Computed values

B1 ZnO by GW (G₀W₀@PBE) -> calculated band gap 2.1 eV; vs experiment: ZnO (P63mc): band gap = 3.35 eV (300 K)